According to r2SCAN+rVV10, K3YI6 (space group R3) has an average volume per atom of 45.9 Å3/atom.
At the DFT (PBE) level, BaY2Au3Ge3 (space group P-3m1) shows an average volume per atom of 23.7 Å3/atom.